Mo₂SeS₃, two-dimensional structure, +1.2% uniaxial strain along the shortest lattice vector | PBE | me* 0.47 m₀